According to SevenNet-0 (machine-learned potential), TiCo4Al8 (I4/mmm) has a ΔEf of -0.54 eV atom⁻¹.

According to MACE-MPA-0 (machine-learned potential), the scandium yttrium aluminum oxide ScYAl₂O₆ (P4/mmm) has a ΔEf of -3.17 eV atom⁻¹.

According to DFT (PBEsol), the gallium cadmium indium oxide GaCdInO₄ (R3m) has a ΔEf of -1.55 eV atom⁻¹.

According to MACE-MPA-0 (machine-learned potential), the Au-Ag-Sn compound Au₃Ag₅Sn₈ (Pm) has a ΔEf of -0.06 eV atom⁻¹.

According to DFT (PBE), SnGeS2 (P4/mmm) (remark: doubtful: it includes the strain energy of another functional's geometry) has a ΔEf of -0.26 eV atom⁻¹.

At the DFT (PBE) level, Sn₄PbSTe₄ (R3m) shows a ΔEf of -0.33 eV atom⁻¹.

At the r2SCAN meta-GGA level, the molybdenum titanium boride MoTiB₂ (I4₁md) (remark: doubtful: it includes the strain energy of another functional's geometry) shows a ΔEf of -0.84 eV atom⁻¹.

According to MACE-MPA-0 (machine-learned potential), the Pd-Co-Sn compound PdCoSn₂ (Pnnm) has a ΔEf of -0.22 eV atom⁻¹.

At the DFT (PBE) level, the Sr-Na-In-Hg compound SrNaInHg (P4/nmm) shows a ΔEf of -0.32 eV atom⁻¹.

According to PET-OMAD-S (machine-learned potential), ordered MoS₀.₅Se₁.₅ (P3̄m1) (remark: doubtful: it includes the strain energy of another functional's geometry) has a ΔEf of -0.77 eV atom⁻¹.

According to SevenNet-0 (machine-learned potential), Ca₂NCl (P3̄m1) has a ΔEf of -1.58 eV atom⁻¹.

At the r2SCAN meta-GGA level, the gallium yttrium nitride GaY₅N₆ (Cm) (remark: doubtful: it includes the strain energy of another functional's geometry) shows a ΔEf of -1.55 eV atom⁻¹.

At the DFT (PBEsol) level, Ta₂CSi (R3̄m) (remark: doubtful: it includes the strain energy of another functional's geometry) shows a ΔEf of -0.43 eV atom⁻¹.

According to MACE-MPA-0 (machine-learned potential), the yttrium scandium indium nitride YSc₂In₂N₅ (R3m) has a ΔEf of -0.98 eV atom⁻¹.

According to DFT (PBE), GeSi₅C₆ (P31m) has a ΔEf of -0.16 eV atom⁻¹.

At the r2SCAN meta-GGA level, ordered Hf₀.₅Zr₀.₅SiO₄ (I4̄m2) shows a ΔEf of -3.44 eV atom⁻¹.

According to r2SCAN meta-GGA, TiTaAl6 (Cmmm) has a ΔEf of -0.41 eV atom⁻¹.

At the PET-OMAD-S (machine-learned potential) level, the Mg-Pb compound MgPb (R3̄m) shows a ΔEf of -0.07 eV atom⁻¹.

According to DFT-LDA, HfW₃S₄O₄ (Cmmm) (remark: doubtful: it includes the strain energy of another functional's geometry) has a ΔEf of -1.57 eV atom⁻¹.

At the DFT (PBE) level, ordered Ta₀.₈₇₅Nb₀.₁₂₅C (C2/m) shows a ΔEf of -0.66 eV atom⁻¹.

At the PET-OMat-S (machine-learned potential) level, ordered AlAs₀.₅Sb₀.₅ (P3m1) shows a ΔEf of -0.27 eV atom⁻¹.

At the rev-vdW-DF2 level, hexagonal Ge2Sb2Te5 (P-3m1) shows a ΔEf of -0.11 eV atom⁻¹. Experiment gives it a formation enthalpy of -96.16 kJ/mol (layered tetradymite-like, 298 K, silver-saturated, extrapolated from 455-505 K, EMF of galvanic cells).

At the r2SCAN+SOC level, ordered TlCdCl₁.₅I₁.₅ (P4̄m2) (remark: doubtful: it includes the strain energy of another functional's geometry) shows a ΔEf of -0.95 eV atom⁻¹.

At the SevenNet-l3i5 (machine-learned potential) level, the lead titanium oxide PbTiO₃ (R3m) shows a ΔEf of -2.31 eV atom⁻¹. Experiment gives PbTiO3 (P4mm) a formation enthalpy of -1195 kJ/mol (298 K).